DFT results

clean m-HfO2(001), Cl atom (bonded to 2 Hf of the surface) of reacted AlCl3 (split into AlCl2 (on Hf and O) and Cl (on Hf)), surface coverage 0.95 nm⁻² by r2SCAN+rVV10 (remark: the surface is metastable, as it has a lower form; other products may be lower) → shortest Cl(adsorbate)–Hf(surface) bond length 2.53 Å, d_max(Cl–Hf) to the surface 2.70 Å, height along the surface normal, measured from the adsorbate-free slab's topmost heavy atom 0.6 Å